[r²SCAN] VFeNi4 (Cmmm) (remark: doubtful): average volume per atom = 11.0 Å³ per atom
[r²SCAN] La2Ir4GaSi3 (P-4m2): cell parameter a = 4.206 Å, unit cell dimension c = 10.09 Å, ρ_calc = 11.17 g cm⁻³, mean NN distance = 2.594 Å
[r2SCAN+rVV10] Pb2H4O2SSe (Pc): average volume per atom = 16.9 Å³ per atom
[DFT-LDA] Pt2Ni3Pb4 (P3m1): average volume per atom = 18.2 Å³ per atom
[r²SCAN] Mo2IrCo5 (Amm2) (remark: doubtful: two programs disagree under PBEsol): 589 nm refractive index = 5.644, 589 nm extinction coefficient = 5.099, 193 nm extinction coefficient = 2.420
[PET-OMat-S (machine-learned potential)] VCrNi12In2 (I4/mmm): average volume per atom = 12.0 Å³ per atom
[HSE] V3Ru4Zn (R-3m): average volume per atom = 13.1 Å³ per atom
[GGA-PBEsol] CsRhS2 (R3m): average volume per atom = 21.7 Å³ per atom